DFT results

* wurtzite AlN (space group #186), carbon-vacancy pair (C_N–V_N), q = +3, point group Cs: HSE06 at r²SCAN's lattice mean distance from C to 2 Al neighbours (for the defect's C) 1.911 Å